First-principles data

| crystal | space group | case | theory | calculated energy gap [eV] |
|---|---|---|---|---|
| WHfS2Te2 | P-3m1 | -0.5% biaxial strain in the (0001) plane | HSE06+D3(BJ) | 0.0 |
| Ge | P6/mmm | - | LDA | 0.0 |
| SnSi9C2 | P3m1 | - | rev-vdW-DF2 | 0.0 |
| Mg1 N1 Pb2 Sb1 | P4/mmm, No. 123 | - | HSE | 0.0 |
| S2 Sb2 Te1 | I4/mmm, No. 139 | - | HSEsol | 0.0 |
| Ag1 Cu1 O4 Pd1 | Imma, No. 74 | - | PBEsol+DMFT | 0.0 |
| Al1 As1 Ga3 P2 Sb1 | P1, No. 1 | at p = 1 GPa | HSE | 1.1 |
| Ce2Au2O2TeS | Imma | - | r²SCAN | 0.0 |